Simulation summary

DFT-PBEsol run on Si3Ge3N8 [No. 6], Va_N⁰ center (site 2 of 8), 28 atoms per supercell finished: net spin magnetic moment per cell = 1 Bohr magnetons, maximum local spin moment = 0.168 Bohr magnetons
DFT-r2SCAN run on Pb3ZrTi2O9 [No. 25], N_O center (site 3 of 6), 1-in-18 replacement (remark: doubtful) finished: net spin magnetic moment per cell = 1 Bohr magnetons, maximum local spin moment = 0.510 Bohr magnetons
r²SCAN+D3(BJ) run on In3GaAl2N6 [No. 156], Si_N center (next to 3 Al and 1 In), 1-in-18 replacement finished: net spin magnetic moment per cell = 1 Bohr magnetons, maximum local spin moment = 0.203 Bohr magnetons
DFT-PBE run on In2PSb [No. 156], P_In⁰ center (next to 1 P and 3 Sb), 36 atoms per supercell (remark: doubtful) finished: net spin magnetic moment per cell = 0.249 Bohr magnetons, maximum local spin moment = 0.033 Bohr magnetons
DFT-PBEsol run on CrGaO3 [No. 161], Ge_Ga center, 25% Ge-doped (remark: doubtful: the moment doesn't fit the electron count, so bands are partly filled on this k-mesh) finished: net spin magnetic moment per cell = 12.76 Bohr magnetons, maximum local spin moment = 2.571 Bohr magnetons
DFT-PBEsol run on Ga4Se3S, Se_Ga⁰ center (site 4 of 4) in a sheet, 32 atoms per supercell finished: net spin magnetic moment per cell = 1 Bohr magnetons, maximum local spin moment = 0.142 Bohr magnetons
DFT-PBE run on Cd3Se2Te [No. 156], Bi_Te center, 1-in-4 replacement (remark: doubtful: the moment doesn't fit the electron count, so bands are partly filled on this k-mesh) finished: net spin magnetic moment per cell = 0.667 Bohr magnetons, maximum local spin moment = 0.186 Bohr magnetons
DFT-r2SCAN run on Li3PSeS3 [No. 8], Br_Se center, 1-in-8 replacement finished: net spin magnetic moment per cell = 1 Bohr magnetons, maximum local spin moment = 0.225 Bohr magnetons
DFT-PBE run on LaAlO3 [I4/mcm], neutral La vacancy, 40-atom cell (remark: doubtful: the moment doesn't fit the electron count, so bands are partly filled on this k-mesh) finished: net spin magnetic moment per cell = 1.264 Bohr magnetons, maximum local spin moment = 0.063 Bohr magnetons
DFT-PBE run on In3N2As [No. 186], Si_As center, 25% Si-doped (remark: doubtful) finished: net spin magnetic moment per cell = 0.000 Bohr magnetons, maximum local spin moment = 0.001 Bohr magnetons
DFT-r2SCAN run on Sr2CaO3 [No. 164], F_O center (next to 3 Ca and 3 Sr), -2.4% biaxial strain in the (0001) plane (cubic {111}), 1 in 12 substituted (remark: doubtful) finished: net spin magnetic moment per cell = 0.000 Bohr magnetons, maximum local spin moment = 0.000 Bohr magnetons
DFT-r2SCAN run on SnSi2CGe2 [P3m1], As substituting for Ge (3-fold site), under -2% of biaxial strain in the (0001) plane (on the ordered crystal's own axes), 1 in 8 (remark: doubtful) finished: net spin magnetic moment per cell = 0.333 Bohr magnetons, maximum local spin moment = 0.020 Bohr magnetons
DFT-PBE run on Zn5S3Se2 [Cm], Ga substituting for Zn (site 3 of 5), 6.67% Ga (remark: doubtful: the moment doesn't fit the electron count, so bands are partly filled on this k-mesh) finished: net spin magnetic moment per cell = 0.838 Bohr magnetons, maximum local spin moment = 0.224 Bohr magnetons
DFT (LDA) run on BP [R3m], C substituting for P, 1 in 25 (remark: doubtful) finished: net spin magnetic moment per cell = 0.338 Bohr magnetons, maximum local spin moment = 0.010 Bohr magnetons
DFT-r2SCAN run on MgZnSe2 [No. 156], Br_Se center (next to 1 Mg and 3 Zn), -0.8% biaxial strain in the (0001) plane, 1/18 doping (remark: doubtful) finished: net spin magnetic moment per cell = 0.182 Bohr magnetons, maximum local spin moment = 0.011 Bohr magnetons
DFT-PBEsol run on Zn2SSe [No. 156], As_Se center, +3% equibiaxial strain parallel to (0001), As doping level 11.1% (remark: doubtful) finished: net spin magnetic moment per cell = 0.497 Bohr magnetons, maximum local spin moment = 0.099 Bohr magnetons